rev-vdW-DF2 gives PtHf5Sn6S24 (P-31m, trigonal) a mass density of 5.25 g/cc and a formation energy ΔEcp relative to the most competing phases of 47 meV per atom.
r2SCAN gives Cs4CdGa12Sb6P4 (Cm, monoclinic) a mass density of 5.59 g/cc, a formation energy ΔEcp relative to the most competing phases of 54 meV per atom and an atomization energy per atom of 2.84 eV atom⁻¹.
r²SCAN+rVV10 predicts that Sc3AlO (Pm-3m, cubic) has a modulus of rigidity of 72 GPa and an E of 178 GPa.
r2SCAN predicts that SrGaC3 (P6/mmm, hexagonal) has an atomic volume of 15.2 Å³/atom.